Calculated properties

Crystal	Space group	Functional	Remark	Bulk modulus [GPa]
Ta1 Ti2 W1	F-43m	DFT (r2SCAN)	doubtful	177